DFT results

compound	symmetry	system	functional	remark	result
first intermediate on the water route, promoted by NH3, for aqueous cleavage of the Si–Ge bond of Si(OH)3–GeH3 (cluster model of SiGe)	-	3 further explicit waters, etchant at 1 mol/L, associative path; at this point: adduct	ωB97M-V/SMD//B3LYP-D4	-	Si-Ge Wiberg bond order (bond to the leaving group) 0.85; intrinsic atomic orbital charge on the central Si 1.55 e; intrinsic atomic orbital charge on the leaving Ge 0.10 e
cyclo[C(O)CCHCHCHCH]_ad + O_ad → cyclo[C(O)CCCHCHCH]_ad + OH_ad on the (100) surface of Ir	-	-	rev-vdW-DF2	this method missed its lab check; the barrier may be too low, as DFT didn't follow the whole path	activation barrier from the separately adsorbed reactants 0.99 eV
amorphous In-Ga-O with In:Ga = 2:1	-	O atom (bonded to 3 In; 3.92 Å from the defect) at interstitial H (charge -1; as H on metal; nearest metals Ga at 1.7 Å, In at 1.9 Å, Ga at 3.0 Å, In at 3.2 Å and In at 3.4 Å)	LAK on r2SCAN geometries	such values missed their lab check; a learned potential made the glass; the structure isn't a minimum in HSE06; usually not the lowest form at this charge	quadrupole coupling C_Q of ¹⁷O 2.53 MHz
Hf(NMe2)4 adsorbed on bare amorphous HfO2	-	molecularly adsorbed at 0.84 per nm²	r2SCAN+rVV10	one small patch, and a learned potential made the glass	deformation energy of the surface 1.39 eV; deformation energy of the adsorbate 2.41 eV; interaction energy of the deformed adsorbate and surface -7.64 eV; nonlocal dispersion term of the adsorption energy -0.98 eV
GaP	P6_3mc, No. 186	wurtzite-type, stretched along [0001] with transverse and shear stresses relaxed to zero	RPBE	-	true tensile stress (at 1% tensile strain) 1.54 GPa; true tensile stress (at 2.5% tensile strain) 3.69 GPa; true tensile stress (at 5% tensile strain) 6.86 GPa; true tensile stress (at 7.5% tensile strain) 9.48 GPa; true tensile stress (at 10% tensile strain) 11.4 GPa; true tensile stress (at 12.5% tensile strain) 12.4 GPa
Sb substituting for Si at the coincidence interface of C54 TiSi2(001) with Ti-terminated TiN(111)	-	one solute atom per 1.38 nm², matched at 7:19 surface cells, rotated by 4.2°, TiN strained by -3.1% and -3.6%, with a the shortest axis and c the longest	r2SCAN	not checked against measurements; an idealized interface, with no sites tried inside the TiN; may not be fully relaxed; the host has moments that may be an artifact; the interface was relaxed in a higher electronic state	segregation energy from a substitutional site in bulk TiSi2 (negative if bound) (most stable site) -0.57 eV
intermediate of the gas-phase ligand exchange NbCp(CO)4 + AlH3 → NbH(CO)4 + AlH2Cp	-	spin multiplicity 1, containing both the breaking and the forming bonds	PW6B95-D3(BJ)//ωB97X-D3(BJ)	not checked against measurements	enthalpy at 298 K relative to the separated reactants 30.8 kJ/mol
clean Ge(100)-p(2×2) with buckled dimers	-	band of the twist of CH2 bonded to C and N (mixed with the rock of CH3 bonded to C; 4 modes per cell) at the reacting site after the step Hf(NEtMe)4 → Hf(NEtMe)3* + NEtMe*, 1.3 nm² surface cell	PBEsol	not checked against measurements; another conformer than in r2SCAN+rVV10; the product may have lower forms	infrared intensity (per cell, field normal to the surface) 4.4 km/mol
Ga-N bond-breaking step in wet etching of GaN (modeled by the GaCl2(H2O)-NHGa(OH)2(H2O) cluster) by liquid water	-	microsolvated by 3 additional waters, hydrolysis in pure water	r2SCAN-D4/SMD//B3LYP-D4	this method missed its lab check; the change with temperature is unreliable; the metal has fewer neighbors than in many solids, so may react far more easily than its film; the metal may hold too few waters; ωB97M-V's barriers on metals are below measured ones; forms with a further bridge, which can be much lower, were left out	log10 of the Eyring rate per bond in s⁻¹ (80 °C, in pure water) 5.2; log10 of the Eyring rate per bond in s⁻¹ (160 °C, in pure water) 5.0
Si(100)-(2×1), with one H on each dimer atom	-	etch step (*Si)2(*SiH)SiH + HCl(g) → (*Si)2SiHCl + *SiH2 (HCl breaking the Si-Si dimer bond; biaxially strained by +2%), 1.23 nm² cell	transition-state theory on HSE06-D3(BJ)//r2SCAN+rVV10	r2SCAN+rVV10 missed its lab check on barriers	log10 of the rate constant of crossing the barrier in s⁻¹ (from the adsorbed state, 25 °C) -12.6; log10 of the rate constant of crossing the barrier in s⁻¹ (from the adsorbed state, 250 °C) -2.1
NbSi2	P6222	C on Si's site	PBEsol	not checked against measurements	formation energy relative to that of C's most stable site (extreme Si-rich limit, where a native defect costs no energy) 2.15 eV
breaking of the Si-Ge bond in a cluster model of SiGe, SiH2(GeH3)-GeH3, on reaction with F⁻ in the aqueous phase	-	4 extra explicit H2O, [etchant] = 1 M, associative pathway	ωB97M-V/SMD//B3LYP-D4	this method missed its lab check	electronic energy of the reactant complex relative to the separated reactants -25.2 kJ/mol; electronic energy of the first transition state relative to the separated reactants (Si-F forms) -4.1 kJ/mol; electronic energy of the first intermediate relative to the separated reactants (adduct) -15.9 kJ/mol; electronic energy of the second intermediate relative to the separated reactants (with the bond broken and a new group on the center) 6.6 kJ/mol; electronic energy of the third intermediate relative to the separated reactants (with the bond broken and a new group on the center) 6.0 kJ/mol; electronic energy of the fourth transition state relative to the separated reactants (H transfer) 32.1 kJ/mol